Task: estimate the PBEsol ΔSCF on HSE06 geometries result for an N atom (bonded to 3 Si at 1.68 to 1.81 Å; 2.8 Å from the defect's centre; 5.1 Å into the amorphous Si3N4 from the interface at the Ga face (0001) of GaN) at an N dangling bond (backed by two Si) (charge -1; 3.2 Å into the amorphous Si3N4 from the interface at the Ga face (0001) of GaN) in a stack of Si3N4 on the polar faces of GaN (remark: atoms' shifts narrowly missed their lab check; one small model of the interface; the defect has rebonded away from its first site; includes this model's interface dipole).
Answer: ΔEB(N 1s) with respect to the mean EB inside the GaN without the defect -0.21 eV, N 1s initial-state shift with respect to the average binding energy in the interior of the GaN without the defect -0.96 eV and ΔEB(N 1s), final-state component, referred to the average line inside the GaN in the defect-free structure 0.75 eV

Task: estimate the r2SCAN+rVV10 result for indium cluster (n = 5) on a bare TiC(100) substrate (lowest heaped or upright form).
Answer: shortest intracluster In–In distance 3.10 Å, shortest bond length to surface C 2.33 Å, total Bader charge of the cluster 0.66 e, total Hirshfeld spin moment of the cluster 0.0 μ_B and E_adh (vs. isolated cluster at its as-adsorbed geometry, positive if bound) 6.29 eV

Task: estimate the PBEsol ΔSCF on r2SCAN+rVV10 geometries result for an F atom (in F2N; bonded to N; F-N 1.44 Å) of reacted NF3 (split into F2N (on N) and F (on Hf)) on amino-functionalized (001) facet of monoclinic-phase HfO2, carrying 3.8 NH2 bridges and 3.8 OH bridges per nm² (coverage 0.95 per nm²) (remark: not checked against measurements; the surface is metastable, as it has a lower form; other products may be lower; less sure, as electrons probably drifted into a level that the hole pulls down).
Answer: ΔBE(F 1s) vs. F bonded to N in NF3(g) -3.61 eV

Q: What does rev-vdW-DF2//r2SCAN+rVV10 give for the reaction O-H* + ZnEt2 → O-ZnEt* + C2H6 (first ligand exchange) on β-Si3N4(0001) with 6.0 OH and 6.0 NH per nm² (1.50 nm² cell) (remark: not checked against measurements)?
A: The adsorption energy before reaction, E(adsorbed) − E(separated) is -0.45 eV, the reaction energy after desorption of the gaseous product, relative to the separated reactants is -1.23 eV, the best-site reaction energy including product desorption, from separated reactants to separated products (best of the sites found) is -1.27 eV, the product-complex energy relative to the separated reactants (products adsorbed, not yet desorbed) is -1.47 eV and the energy of desorption of the gaseous product is 0.23 eV.

Q: What does PW6B95-D3(BJ)//ωB97X-D3(BJ) give for an intermediate of the gas-phase ligand exchange In(CH3)3 + Al(N(CH3)2)3 → In(N(CH3)2)(CH3)2 + Al(N(CH3)2)2(CH3) (singlet, with both the old and the new bonds) (remark: not checked against measurements)?
A: The H(298 K) − ΣH(free reactants, 298 K) is -98.9 kJ/mol.

Q: What does CCSD(T) with measured sublimation enthalpies and rev-vdW-DF2's formation energy of the solid give for the net deposition reaction MoF6(g) + 21/2 SiH2I2(g) = MoSi2(s) + 3/2 SiF4(g) + 7 SiHI3(g) + 7 H2(g)?
A: The ΔH(298 K) of reaction is -11.29 eV.

Task: estimate the HSE06 on r2SCAN geometries result for an O atom (bonded to 3 Ga; 2.71 Å from the defect) at interstitial H (charge -1; as a hydroxyl; nearest metals Ga at 2.3 Å, Ga at 2.5 Å, Ga at 2.6 Å, Ga at 2.7 Å and Ga at 2.9 Å) in amorphous ternary oxide containing indium and gallium in a mole ratio of 1 to 5 (remark: such values missed their lab check; a learned potential made the glass; metals trap two of the electrons, and in HSE06 such forms are almost never as stable as charge +1; includes a lasting rearrangement of the glass).
Answer: ¹⁷O quadrupole coupling constant (C_Q) 6.64 MHz

Task: estimate the HSE06 result for Fe at the Al position (Fe_Al) in rhombohedral lanthanum aluminum oxide (remark: may be too deep; this method missed its lab check on levels).
Answer: PL FWHM (300 K, hole capture, initial charge -1) 0.69 eV

Task: estimate the r2SCAN on HSE06 geometries result for the As–S complex (As_Si–S_O) in quartz (silicon dioxide) (P3221) (charge 0, spin 1/2, about C1 symmetry, nucleus: O with 1 Si at 1.63 Å and 1 As at 1.79 Å, 4.02 Å from the atom with the most spin) (remark: in a test radical the isotropic part was over 25% off the all-electron value).
Answer: ¹⁷O A_iso -105 MHz and ¹⁷O anisotropic HFCC A_aniso (A∥ = A_iso + 2A_aniso) -32.7 MHz

Task: estimate the rev-vdW-DF2 result for an ordered monolayer of the carboxylic acid C7HF5O2 (R-COOH → RCOO* + ½ H2, R = pentafluorophenyl) on bare Ag(111) (2.78 molecules per nm², 1 per cell) (remark: this kind of calculation missed its lab check; such changes were mostly too negative).
Answer: work function difference (coated minus uncoated) 0.72 eV

Task: estimate the rev-vdW-DF2 result for MoCl5* on CO-precovered Mo(321), 7.2 CO nm⁻² (1.11 nm² cell) (remark: this method missed its lab check on clean surfaces; the layer rearranges into a higher form than its reference, and a lower one may exist; it may split as it lands).
Answer: E_ads (negative if bound) -4.43 eV

Q: What does LAK on r2SCAN geometries give for an In atom (bonded to 5 O; 3.23 Å from the defect) at interstitial H (charge -1; as a hydroxyl; nearest metals In at 2.6 Å, In at 2.6 Å, In at 2.9 Å, In at 3.2 Å and In at 3.5 Å) in amorphous ternary oxide containing indium and gallium in a mole ratio of 3 to 1 (remark: such values missed their lab check, which had only other elements; a learned potential made the glass; metals trap two of the electrons, and in HSE06 such forms are almost never as stable as charge +1)?
A: The C_Q(¹¹⁵In) is 331 MHz.

Q: What does HSE06 give for S at the Si position (S_Si) in zincblende SiGe (an ordered alloy, charge +1, spin 1/2, about Td symmetry, nucleus: Ge with 4 Si at 2.40 Å, 7.75 Å from the atom with the most spin, mean of 12 alike) (remark: the isotropic part lacks core polarization)?
A: The isotropic component of the germanium-73 hyperfine tensor is -2.02 MHz and the b(⁷³Ge) (hyperfine tensor with A∥ = a + 2b) is -0.10 MHz.

Task: estimate the r2SCAN result for interstitial P (P_i) in zincblende gallium(III) phosphide (F-43m) (charge -1, C2 symmetry, local vibrational mode: the 3rd highest of 4 found about its light atoms, in a phonon gap).
Answer: fraction of the mode's kinetic energy on one P atom 2.12 Å from the defect P atom 0.28, mode kinetic energy fraction on the defect P 0.25, squared amplitude of the normalized mass-weighted eigenvector on a nearby Ga atom (larger value of 2 such atoms) 0.10, mode KE fraction on one Ga (2.29 Å from defect P) 0.09, fractional contribution of a nearby gallium atom to the kinetic energy of the mode (lesser of 2 such contributions) 0.06 and mode KE fraction on one Ga (2.24 Å from defect P) 0.05

Task: estimate the RPBE on rescaled rev-vdW-DF2 geometries result for Ir in place of one Si atom 2.8 Å below the Si/Ti-terminated C54-TiSi2(131) surface (axes a < b < c, Ir relaxes off the site) (remark: the same calculation in rev-vdW-DF2 missed its lab check on pure metals).
Answer: Ir-for-Si substitution energy vs. solid iridium and silicon 0.23 eV and energy of segregation from the corresponding site 4.6 Å deep to this site (negative if favorable) -0.68 eV

Q: What does PBEsol on HSE06 geometries give for Cl on O's site next to Ga on Al's site in α-Al2O3 (R-3c) (charge +2, spin 1/2, about C1 symmetry, nucleus: Al with 5 O at 1.77 to 2.04 Å and 1 Cl at 2.27 Å, 2.01 Å from the atom with the most spin)?
A: The aluminum-27 nuclear quadrupole coupling eQV_zz/h is 7.00 MHz and the local spin population from Voronoi analysis is -0.003 electrons.

Q: What does harmonic transition-state theory on optB88-vdW//rev-vdW-DF2 give for the reaction NiCp(NO)* → Ni(cyclo[CCHCHCHCH])(NO)* + H* on Al/Ni-terminated NiAl(110) precovered with 6.4 CH3 per nm² (0.94 nm² cell) (remark: the same calculation in rev-vdW-DF2 missed its lab check on clean surfaces' barriers; the layer rearranges into a higher form than its reference, and a lower one may exist; may be too fast, as any rise to the separated fragments isn't counted)?
A: The log10 of the forward rate coefficient in s⁻¹ at 200 °C is -11.8, the log10 of the forward rate coefficient in s⁻¹ at 300 °C is -7.5, the log10 of the forward rate coefficient in s⁻¹ at 400 °C is -4.4 and the log10 of the reactive sticking coefficient at 300 °C, neglecting site blocking by the layer is -9.3.

Q: What does r2SCAN ΔSCF on r2SCAN+rVV10 geometries give for a C atom (in C11H10Co2O5; bonded to H, C and 2 Co) of the adsorbed product of the step CCTBA → CO* + C11H10Co2O5* (CCTBA dissociates at its Co-C bond) on clean Cu(111) surface (coverage 1.14 per nm²) (remark: not checked against measurements; the product may have lower forms)?
A: The core-level C 1s binding-energy shift (relative to C bonded to H, C and 2 Co in gaseous CCTBA, after adding the adsorbate-free surface's work function) is -1.56 eV, the initial-state part of the C 1s shift (relative to C bonded to H, C and 2 Co in gaseous CCTBA, after adding the adsorbate-free surface's work function) is 0.33 eV and the final-state (screening) part of the C 1s shift (relative to C bonded to H, C and 2 Co in gaseous CCTBA, after adding the adsorbate-free surface's work function) is -1.89 eV.

Task: estimate the r2SCAN on r2SCAN+rVV10 geometries result for a free-standing ZrO2 slab (parent phase: tetragonal P42/nmc, orientation: (001), cation layers: 6) (indexed on a 3.6 × 3.6 × 5.2 Å cell, with 2 HCl taken up on each face per 26 Å² cell) (remark: not checked against measurements; the bare film is only metastable).
Answer: average adsorption energy E_ads per HCl molecule, referenced to the clean slab (negative if favourable) -1.246 eV

Q: What does harmonic transition-state theory on r2SCAN+rVV10//rev-vdW-DF2 give for CHOH* dissociating to HCO* + H* on Al/Cu-terminated θ-CuAl2(101) (remark: the same calculation in rev-vdW-DF2 missed its lab check on barriers)?
A: The log10 of the forward rate coefficient in s⁻¹ at 200 °C is 5.4, the log10 of the forward rate coefficient in s⁻¹ at 300 °C is 6.8 and the log10 of the forward rate coefficient in s⁻¹ at 400 °C is 7.7.

Task: estimate the r2SCAN-D4/SMD//B3LYP-D4 with no outer waters and a literature proton hydration energy result for the aqueous [Cu(C6H5O3)(H2O)4]⁺/[Cu(C6H5O3)(H2O)] couple (one e⁻ consumed, 3 H2O released) (ligand, in any protonation state: maltolate) (remark: the same calculation in ωB97M-V/SMD missed its lab check; the method's mean absolute error on like measurements is 0.26 V).
Answer: standard reduction potential vs. SHE -0.11 V

Q: What does optB86b-vdW on r2SCAN geometries give for V on Al's site in AuAl2 (Fm-3m) (remark: not checked against measurements)?
A: The solution energy of V relative to bulk V and bulk Al is 1.64 eV.

Q: What does r2SCAN+rVV10 give for Au_2/1T-PtSe2 (monolayer) (lowest flat-lying form)?
A: The shortest intracluster Au–Au distance is 2.58 Å, the shortest bond length to surface Se is 2.60 Å, the total Bader charge of the cluster is -0.07 e, the total Hirshfeld spin moment of the cluster is 0.0 μ_B and the E_adh (vs. isolated cluster at its as-adsorbed geometry, positive if bound) is 1.63 eV.

Task: estimate the RPBE on rescaled PBEsol geometries result for the indium impurity atom on the (111) facet of cobalt (Co) (Fm-3m) (unreconstructed, with the B step (close-packed, with a triangular microfacet), on the vicinal (332) surface with terraces 11.3 Å wide, one In per 7.3 Å of step) (remark: the same calculation in r2SCAN+rVV10 missed its lab check).
Answer: energy gain on moving from the preferred terrace site to the preferred step site (positive if more stable at the step) 0.33 eV, change in step formation energy per unit length when In moves from a terrace site to a step site -43 meV/Å, log10 of the step-to-terrace site occupancy ratio (most stable site of each, dilute Boltzmann estimate at 25 °C) 5.5, log10 of the step-to-terrace site occupancy ratio (most stable site of each, dilute Boltzmann estimate at 200 °C) 3.5 and log10 of the step-to-terrace site occupancy ratio (most stable site of each, dilute Boltzmann estimate at 400 °C) 2.5